First-principles data

Compound	Case	Functional	Remark	Desorption energy of the etching product [eV]
GaF3 in the amorphous phase	reaction Ga(acac)* + 2 F* → Ga vacancy + GaF2(acac)(g) at a top Ga atom (originally bonded to 5 F), 1.39 nm² cell	rev-vdW-DF2//r2SCAN+rVV10	not checked against measurements; one site of one small amorphous model	2.39
CuCl2(001)	reaction Cu(OCH3)* + Cl* → Cu vacancy + CuCl(OCH3)(g) at a top Cu atom (originally bonded to 4 Cl), 1.67 nm² cell	rev-vdW-DF2//r2SCAN+rVV10	not checked against measurements; a lower magnetic state may exist; its electronic state is in doubt	3.03
fluorine-terminated m-HfO2(-111) with a F surface density of 18.3 nm⁻²	reaction Hf(hfac)4* → Hf vacancy + Hf(hfac)4(g) at a top Hf atom (originally bonded to already come out onto the surface, 6.3 Å from its site, and has 6 F), in a rebuilt form of the surface, 1.31 nm² cell	HSE06-D3(BJ)//r2SCAN+rVV10	not checked against measurements; crowded by its periodic images; the surface has many rebuilt forms, and lower ones may exist; the surface is metastable, as it has a lower form	2.37
(100) surface of HfF4 with one extra HfF4 unit	reaction Hf(PMe3)* + 4 F* → HfF4(PMe3)(g) at the added Hf atom (originally bonded to 6 F), 1.52 nm² cell	HSE06-D3(BJ)//r2SCAN+rVV10	not checked against measurements	2.32
CaF2(111) facet	reaction Ca(CH3COO)* + F* → Ca vacancy + CaF(CH3COO)(g) at a top Ca atom (originally bonded to 7 F), 1.52 nm² cell	RPBE//r2SCAN+rVV10	not checked against measurements	3.99
Cu(111) with an adatom	reaction Cu(acac)* → Cu(acac)(g) at the added Cu atom (originally bonded to 3 Cu), 1.37 nm² cell	RPBE//r2SCAN+rVV10	not checked against measurements	1.19
chlorinated monoclinic HfO2(-111), with 9.2 Cl per nm²	reaction Hf(THF)* + 4 Cl* → Hf vacancy + HfCl4(THF)(g) at a top Hf atom (originally bonded to 4 O and 3 Cl), 1.31 nm² cell	RPBE//r2SCAN+rVV10	not checked against measurements; includes the strain of a crowded layer; may include a rearrangement of the surface	-0.04
α-PdCl2(110) surface	reaction Pd(NH3)2* + 2 Cl* → Pd vacancy + PdCl2(NH3)2(g) at a top Pd atom (originally bonded to 4 Cl), 1.55 nm² cell	rev-vdW-DF2//r2SCAN+rVV10	not checked against measurements	2.84
ScF3(100) at its fivefold site	reaction Sc(OCH3)3* → Sc vacancy + Sc(OCH3)3(g) at a top Sc atom (originally bonded to 5 F), 1.62 nm² cell	HSE06-D3(BJ)//r2SCAN+rVV10	not checked against measurements; a state may be metastable; the vacancy's form may be peculiar to r2SCAN+rVV10	5.45
β-ZrF4(100)	reaction ZrI3* + F* → Zr vacancy + ZrFI3(g) at a top Zr atom (originally bonded to 6 F), 1.54 nm² cell	r2SCAN+rVV10	not checked against measurements	2.23
LiF(100)	reaction LiCl* → Li vacancy + LiCl(g) at a top Li atom (originally bonded to 5 F), 1.18 nm² cell	ωB97M-V//r2SCAN+rVV10	not checked against measurements	3.44
bare bixbyite In2O3(111)	reaction InCl3(PEt3)2* + 3 H* (on O) → In vacancy holding 3 H + InCl3(PEt3)2(g) at a top In atom (originally bonded to 5 O), 1.78 nm² cell	rev-vdW-DF2//r2SCAN+rVV10	not checked against measurements; a state may be metastable	2.30